Calculated properties

Crystal  Symmetry  Case  Theory  Substitution energy [eV]
Ta5Ge3  Fmmm  Ga substituting for Ge (9-fold site), 1 in 12  DFT (PBE)  0.0